CuScHfS4 [Imma]
functional: DFT-r2SCAN
∂E<sub>g</sub>/∂p: -33.3 meV/GPa
calculated dE_g/d ln V: 2.87 eV
calculated dE_g^dir/d ln V: 2.87 eV
hydrostatic bulk modulus: 86.0 GPa

tetragonal ZrMnPt<sub>2</sub> [I4/mmm]
functional: DFT-r2SCAN
zirconium 4d density of states at the Fermi energy per eV per zirconium atom: 0.35
manganese 3d density of states at the Fermi energy per eV per manganese atom: 0.26
platinum 5d density of states at the Fermi energy per eV per platinum atom: 0.14

orthorhombic BaGd<sub>2</sub>NiO<sub>5</sub> [Immm]
functional: r²SCAN+U
largest sphere-integrated spin magnetic moment: 6.86 μ_B

Ag13(AsO4)3I4 [P21/m]
functional: DFT-r2SCAN
average volume per atom: 18.4 Å³/atom

orthorhombic Y<sub>2</sub>AuS [Cmcm]
functional: DFT-r2SCAN
elastic constant C<sub>44</sub>: 46.2 GPa
elastic constant C<sub>55</sub>: 65.6 GPa
elastic constant C<sub>66</sub>: 22.3 GPa

orthorhombic Ca<sub>3</sub>Pt<sub>4</sub>As<sub>4</sub> [Pmmm]
functional: DFT-r2SCAN
optical reflectivity R at 450 nm: 37 %
optical reflectivity R at 550 nm: 39 %
optical reflectivity R at 633 nm: 44 %
optical reflectivity R at 650 nm: 45 %

Rb2ThPuS4 [P2/m]
functional: r²SCAN+rVV10
DOS at the Fermi level: 0.31 per eV per atom

tetragonal Rb<sub>2</sub>LiNiF<sub>6</sub> [I4/mmm]
functional: r²SCAN+U
net magnetization: 0.086 T